A neutral C interstitial in SrAg3Ga2 (space group P-1) (24-atom cell) was studied in vdW-DF-cx, where its N(E) within ~0.4 eV of EF equals 0.414 states/eV per atom.
A neutral Y vacancy (site 2 of 2) in CaY2ZrP4 (space group P2/m) (32-atom cell) was studied in r2SCAN, where its N(E) within ~0.4 eV of EF equals 0.358 states/eV per atom.